r2SCAN predicts that YNiB4 (space group Cmmm) has a B–B nearest-neighbor distance of 1.70 Å, a minimum Ni–B interatomic distance of 2.22 Å and a minimum Y–B interatomic distance of 2.59 Å.
r2SCAN+U shifted to the HSE06 gap predicts that Ba2MnO6Pd (space group R-3m) has a real part of the refractive index at 589 nm with the electric field perpendicular to c of 3.40 and a refractive index at 589 nm for light polarized along c of 3.13.